{"formula": "Ge0.233In0.767Te", "sg": "Fm-3m", "case": "random alloy", "xc": "r2SCAN+rVV10", "enthalpy of formation [eV atom⁻¹]": -0.30}
{"formula": "orthorhombic Ti6Ge5(0 1 0) surface", "sg": "Ibam", "case": "terminated by a half layer of Ge, with Ti beneath", "xc": "DFT (r2SCAN)", "vertical relaxation of surface germanium (negative towards the centre of the slab) [Å]": -0.44}